[r2SCAN+rVV10] SrSn₂As₂ in R3̄m: electrons per atom (filled shells, Sn 5s) = 1.6, band centre from the Fermi level (filled shells, Sn 5s) = -7.22 eV, electrons per atom (filled shells, Sn 5p) = 2.2, electrons per atom (filled shells, As 4s) = 1.7, band centre from the Fermi level (filled shells, As 4s) = -11.50 eV, electrons per atom (filled shells, As 4p) = 4.1